- ordered V₃As₀.₅P₀.₅ (F4₁32): r²SCAN average volume per atom 13 A^3/atom
- Bi₂Sb₂S₃ (R3̄m): r2SCAN+rVV10 bulk modulus B 36 GPa
- AlSi₃N₅ (P2₁/m): r²SCAN calculated band-gap energy 3.9 eV
- CaRuO₄ (Pbcn): r²SCAN D_calc 4.32 g/cm^3, cohesive energy per atom 5.11 eV/atom
- CoCuGa2 (Fm-3m): r²SCAN D_calc 8.80 g/cm^3, decomposition energy ΔEd (compound minus competing phases) 134 meV per atom, cohesive energy per atom 3.60 eV/atom, density of states at the Fermi level 0.45 per eV per atom
- ZnGa₂SnN₄ (Pmn2₁): HSE06 calculated lowest direct bandgap 2.08 eV
- SrV3NSe4 (Pm): r²SCAN (remark: the magnetic order is undecided) maximum atomic magnetic moment μ_max 1.82 μB, magnetization 0.00 T, magnitude of the spin polarisation of the Fermi-level density of states 0.00 %
- TiNb (Pm-3m): r²SCAN net magnetization 0.0 Bohr magnetons per atom
- Ti₈N (Fm3̄m): r²SCAN average volume per atom 16 A^3/atom
- Y₂TiAl (Fm3̄m): r²SCAN net magnetization 0.0 Bohr magnetons per atom
- ScAsS (Pnma), (103) surface plane: r²SCAN surface energy 0.7 J m-2
- CaVC (Pnma): r²SCAN average volume per atom 19 A^3/atom